Simulation summary

According to r²SCAN+rVV10, AgIn2PSe2 in I-4m2 has an in-plane electron effective mass m*_ab of 0.062 m₀ and an electron effective mass along c of 0.090 m₀.

At the DFT-r2SCAN level, Ba3Si4 in P42/mnm, tetragonal shows a mean atomic volume of 31.4 A^3/atom.

According to DFT-HSE06, VRb6P4 in P63mc, hexagonal has a max abs(m) in V atomic spheres of 0.37 Bohr magnetons and a max abs(m) in P atomic spheres of 0.17 Bohr magnetons.

At the r²SCAN shifted to the HSE06 gap level, EuHf(AsO4)2 in C2 shows a n(0) of 1.83, an ion-clamped dielectric constant of 3.35, a refractive index n (λ = 589 nm) of 2.02, a Δn (long-wavelength limit) of 0.090, an optical anisotropy Δn (589 nm) of 0.189 and a lowest photon energy with direct absorption coefficient α_dir ≥ 1 μm⁻¹ of 2.25 eV.

At the DFT-r2SCAN level, Sn3Y2La3 in P63/mcm, hexagonal shows a volume scaling exponent of the magnetic moment of 0.92 and a bulk modulus B of 51.2 GPa.

According to r²SCAN+rVV10, ZrNBr in Pmmn, orthorhombic has a Zr 4d PDOS per atom integrated over occupied states of 2.0, an occupied Zr 4d band center relative to the valence band maximum of -3.11 eV, a N 2p PDOS per atom integrated over occupied states of 4.1, an occupied N 2p band center relative to the valence band maximum of -2.55 eV, a Br 4p PDOS per atom integrated over occupied states of 5.4 and an occupied Br 4p band center relative to the valence band maximum of -2.24 eV.

According to r²SCAN shifted to the HSE06 gap, KY(BH4)4 in Cmcm has an index of refraction along a at a wavelength of 589 nm of 1.56, a refractive index for 589 nm light polarised parallel to the b-axis of 1.56 and a c-axis refractive index at 589 nm of 1.57.

At the r²SCAN+rVV10 level, PaInTl2Te4 in P2/m, monoclinic shows a ⟨V_Bader⟩(Tl) of 32.1 Å^3, a ⟨V_Bader⟩(In) of 23.8 Å^3, a ⟨V_Bader⟩(Pa) of 23.5 Å^3 and a ⟨V_Bader⟩(Te) of 40.6 Å^3.

At the DFT-r2SCAN level, NiHf3Sb7 in Pnma, orthorhombic shows a Sb 5p PDOS per atom integrated over occupied states of 3.4 and a barycentre of the filled part of the Sb 5p band referenced to the Fermi energy of -3.35 eV.

According to DFT-r2SCAN, Al4Mn3Si2 in C2, monoclinic has a ⟨V_Bader⟩(Mn) of 16.2 Å^3, a ⟨V_Bader⟩(Al) of 8.2 Å^3 and a ⟨V_Bader⟩(Si) of 17.5 Å^3.

According to r²SCAN+rVV10, Au2AgGeTe4 in I-42m, tetragonal has a K_0 of 57 GPa.

At the DFT-r2SCAN level, CmClF2 in Cmcm, orthorhombic shows an electron effective mass m_n* (density of states) of 12 m₀, an effective conduction band density of states (300 K) of 1e+21 per cm³, a splitting between the lowest CB and the next like-spin CB of 0.00 eV, an absolute energy difference between the majority- and minority-spin conduction band edges of 1.34 eV, a valence-band hole effective mass of 4.0 m₀ and a valence band DOS mass of 4.8 m₀.

At the DFT-r2SCAN level, IrRa3LiO6 in C2/c, monoclinic shows a formation enthalpy of -2.14 eV/atom.

According to r²SCAN+rVV10, Ba2SiSe4 in Ama2, orthorhombic has a calculated direct band gap of 3.00 eV.

According to DFT-r2SCAN, Ru2BiO7 in I212121, orthorhombic has a formation enthalpy of -0.98 eV/atom.

At the r²SCAN + SOC level, NaLi2InBr6 in R3 shows a valence-band spin splitting of 21 meV, a valence-band spin-splitting coefficient α of 0.08 eV Å and a conduction band spin-splitting energy of 0.00 meV.

According to DFT-r2SCAN, ThLiNaF6 in P42nm, tetragonal has an in-plane electron effective mass m*_ab of 11 m₀.

At the r²SCAN+U+rVV10 level, MnHgTlCl5 in C2/c, monoclinic shows a mean net atomic charge of Tl from Bader analysis of 0.78 e, a mean net atomic charge of Hg from Bader analysis of 0.97 e, a mean net atomic charge of Mn from Bader analysis of 1.41 e and a mean net atomic charge of Cl from Bader analysis of -0.63 e.

At the DFT-r2SCAN level, GaRuSc2C in P4/mmm, tetragonal shows a Sc 3d PDOS per atom integrated over occupied states of 1.8, a barycentre of the filled part of the Sc 3d band referenced to the Fermi energy of -2.60 eV, a Ru 4d PDOS per atom integrated over occupied states of 7.0, a barycentre of the filled part of the Ru 4d band referenced to the Fermi energy of -2.87 eV, a Ga 4s PDOS per atom integrated over occupied states of 1.3 and a barycentre of the filled part of the Ga 4s band referenced to the Fermi energy of -6.78 eV.

At the DFT-r2SCAN level, LaCa2Si4 in Immm, orthorhombic shows a nearest-neighbour Si–Si distance of 2.39 Å, a closest Ca–Si contact distance of 3.08 Å and a closest La–Si contact distance of 3.22 Å.

According to DFT-r2SCAN, the 193Ir Mössbauer resonance in AlGa3Ir2Sc2 in Cm, monoclinic has a site-averaged isomer shift δ_IS (rel. to Ir metal) of 0.84 mm/s.

According to DFT-r2SCAN, Cr4Nb2Si3C3 in C2/c, monoclinic has a mean atomic volume of 11.3 A^3/atom.

At the DFT-r2SCAN level, NiV12Ge3 in Pmmm, orthorhombic shows a density of states at the Fermi level of 1.14 per eV per atom.

At the DFT-r2SCAN level, CuPtCa in Imma, orthorhombic shows a mean net atomic charge of Ca from Bader analysis of 1.35 e, a mean net atomic charge of Pt from Bader analysis of -1.20 e and a mean net atomic charge of Cu from Bader analysis of -0.15 e.